Computed values

LAK on r2SCAN geometries predicts that an O atom (bonded to 3 Ga; to 3 Ga and 1 Zn without the defect; 3.82 Å from the defect) at an O vacancy holding one H (charge -1; as H on metal; the missing O was bonded to 2 In and 1 Ga; nearest metals Ga at 1.9 Å, In at 2.0 Å, In at 2.2 Å, Zn at 3.3 Å and Zn at 3.4 Å) in amorphous InGaZnO4 of low density (4.75 g/cm³) (remark: such values missed their lab check; a learned potential made the glass; the structure isn't a minimum in HSE06; metals trap two of the electrons, and in HSE06 such forms are almost never as stable as charge +1) has a ¹⁷O quadrupole coupling constant (C_Q) of 5.11 MHz.